First-principles data

yttrium aluminium monoclinic (Y₄Al₂O₉) by r²SCAN (remark: −1.40 eV on another face) => adsorption energy of H2O by r2SCAN -1.18 eV
Ag₈Sn₃(113) (C2/m) by r²SCAN => adsorption energy of H2O by r2SCAN -0.23 eV, adsorption energy of NH3 by r2SCAN -0.43 eV, adsorption energy of H2O less that of NH3 by r2SCAN 0.207 eV
Ir₃Cu(0001) (R-3m) by r²SCAN => adsorption energy of H2O by r2SCAN -0.47 eV, adsorption energy of NH3 by r2SCAN -1.11 eV, adsorption energy of H2O less that of NH3 by r2SCAN 0.634 eV
CoNi₃Si₄(011) (Pm) by r²SCAN => adsorption energy of H2O by r2SCAN -0.66 eV, adsorption energy of NH3 by r2SCAN -1.17 eV, adsorption energy of H2O less that of NH3 by r2SCAN 0.512 eV
Tm₂Ni₁₂As₇(10-10) (P-6) by r²SCAN => adsorption energy of H2O by r2SCAN -1.12 eV, adsorption energy of NH3 by r2SCAN -1.27 eV, adsorption energy of H2O less that of NH3 by r2SCAN 0.151 eV
Y₅Cu₂ (C2/c) by r²SCAN => adsorption energy of H2O by r2SCAN -1.09 eV, adsorption energy of NH3 by r2SCAN -1.10 eV, adsorption energy of H2O less that of NH3 by r2SCAN 0.009 eV
CsAg (Pm-3m), (110) surface, slab: large by r²SCAN => adsorption energy of H2O by r2SCAN -0.56 eV, adsorption energy of NH3 by r2SCAN -0.37 eV, adsorption energy of H2O less that of NH3 by r2SCAN -0.195 eV
B11 ZrAg(001) by r²SCAN => adsorption energy of H2O by r2SCAN -0.30 eV, adsorption energy of NH3 by r2SCAN -0.44 eV, adsorption energy of H2O less that of NH3 by r2SCAN 0.14 eV
Ru4Ir5 (I4/mmm), (301) surface by r²SCAN => adsorption energy of H2O by r2SCAN -0.68 eV, adsorption energy of NH3 by r2SCAN -1.20 eV, adsorption energy of H2O less that of NH3 by r2SCAN 0.519 eV
V2Ru3In (P-3m1), (0001) surface, slab: large by r²SCAN => adsorption energy of H2O by r2SCAN -0.69 eV, adsorption energy of NH3 by r2SCAN -1.00 eV, adsorption energy of H2O less that of NH3 by r2SCAN 0.313 eV
SmRh₃(221) (Pm-3m) by r²SCAN => adsorption energy of H2O by r2SCAN -1.07 eV, adsorption energy of NH3 by r2SCAN -0.91 eV, adsorption energy of H2O less that of NH3 by r2SCAN -0.167 eV
TiCoB₃(001) (Cmcm), slab: large by r²SCAN => adsorption energy of H2O by r2SCAN -0.99 eV, adsorption energy of NH3 by r2SCAN -1.27 eV, adsorption energy of H2O less that of NH3 by r2SCAN 0.279 eV